With ωB97M-V/C-PCM//B3LYP-D4 with no outer waters and a literature proton hydration energy, we obtain for the loss of H⁺ and H2O from [Ge(OH)3(H2O)2]⁺ to give [Ge(OH)4] in water (remark: the same calculation in ωB97M-V/SMD missed its lab check) a −log₁₀ Ka (T = 25 °C) of -14.4.
With ωB97M-V/SMD//B3LYP-D4 with no outer waters and a literature proton hydration energy, we obtain for the loss of H⁺ and H2O from [Mg(HO2)(H2O)5]⁺ to give [Mg(HO2)(OH)(H2O)3] in water (ligand, in any protonation state: peroxide) (remark: this method missed its lab check; the method's mean absolute error on like measurements is 4.1 log units) a −log₁₀ Ka (T = 25 °C) of 12.0 and a standard Gibbs free energy of reaction at 25 °C of 68.8 kJ mol⁻¹.
With ωB97M-V/SMD//B3LYP-D4 with 12 explicit outer waters plus a DLPNO-CCSD(T) correction found without them, we obtain for the ionization of [Ta(OH)3(H2O)3]²⁺ in water to H⁺ and the conjugate base [Ta(OH)4(H2O)2]⁺ (remark: the same calculation in ωB97M-V/SMD missed its lab check; the method's mean absolute error on like measurements is 1.9 log units) a −log₁₀ Ka (T = 25 °C) of 0.3.
Calculations on the aqueous equilibrium [Fe(NH3)3(H2O)3]²⁺ ⇌ [Fe(NH3)3(OH)(H2O)2]⁺ + H⁺ with r2SCAN-D4/SMD//B3LYP-D4 with 12 explicit outer waters (remark: the same calculation in ωB97M-V/SMD missed its lab check; the method's mean absolute error on like measurements is 2.6 log units) yield a −log₁₀ Ka (T = 25 °C) of 5.8.
With PBE0-D3(BJ)/SMD//B3LYP-D4 with no outer waters and a literature proton hydration energy, we obtain for the aqueous acid–base equilibrium [CoF3(H2O)3] ⇌ H⁺ + [CoF3(OH)(H2O)2]⁻ (remark: the same calculation in ωB97M-V/SMD missed its lab check; the method's mean absolute error on like measurements is 4.1 log units; a species may have a lower form) a −log₁₀ Ka (T = 25 °C) of 8.0.
With DLPNO-CCSD(T)/CBS//B3LYP-D4 plus ωB97M-V/SMD solvation with no outer waters and a literature proton hydration energy, we obtain for the aqueous equilibrium [Pb(C3H4N2)(H2O)3]²⁺ ⇌ [Pb(C3H4N2)(OH)(H2O)2]⁺ + H⁺ (ligand, in any protonation state: imidazole) (remark: the same calculation in ωB97M-V/SMD missed its lab check; the method's mean absolute error on like measurements is 4.4 log units) a −log₁₀ Ka (T = 25 °C) of 7.2.
With ωB97M-V/SMD//B3LYP-D4 with no outer waters and a literature proton hydration energy, we obtain for the ionization of aqueous C8H6O4 to C8H5O4⁻ and H⁺ (ligand, in any protonation state: phthalate) (remark: this method missed its lab check; the method's mean absolute error on like measurements is 3.0 log units) a −log₁₀ Ka (T = 25 °C) of 3.8 and a standard Gibbs free energy of reaction at 25 °C of 21.5 kJ mol⁻¹.
With DLPNO-CCSD(T)/CBS//B3LYP-D4 plus ωB97M-V/SMD solvation with no outer waters and a literature proton hydration energy, we obtain for the aqueous acid–base equilibrium [HfF2(OH)2(H2O)2] ⇌ H⁺ + [HfF2(OH)3(H2O)]⁻ (remark: the same calculation in ωB97M-V/SMD missed its lab check; the method's mean absolute error on like measurements is 4.4 log units) a −log₁₀ Ka (T = 25 °C) of 8.5.